Calculated properties

We ran DFT-PBEsol on Ag2 cluster adsorbed on monolayer MoSe2 (non-reacted adsorption configuration) (remark: the same calculation in r2SCAN+rVV10 missed its lab check) and found that its relative energy of the upright or heaped isomer with respect to the flat-lying isomer is 0.08 eV.

When Mn_4 on clean β-Si3N4(0001) (non-reacted adsorption configuration) is calculated with HSE06+D3(BJ)//r2SCAN+rVV10 (remark: the same calculation in r2SCAN+rVV10 missed its lab check; an atom lies within the surface; its magnetic state differs between methods; the surface is metastable, as it has a lower form; the flat form isn't level), the relative energy of the upright or heaped isomer with respect to the flat-lying isomer is 0.62 eV.

When Ni_6 on OH-covered monoclinic HfO2(-111) (terminal OH: 2.3 nm⁻², bridging OH: 2.3 nm⁻²) (non-reacted adsorption configuration) is calculated with r2SCAN+rVV10 (remark: this method missed its lab check), the relative energy of the upright or heaped isomer with respect to the flat-lying isomer is -0.83 eV.

We ran DFT-PBEsol on Fe_4 adsorbed on F-covered α-cristobalite SiO2(101) (4.9 F/nm²) (non-reacted adsorption configuration) (remark: the same calculation in r2SCAN+rVV10 missed its lab check; rests on an intact structure that is metastable against reacting with the surface) and found that its relative energy of the upright or heaped isomer with respect to the flat-lying isomer is -1.65 eV.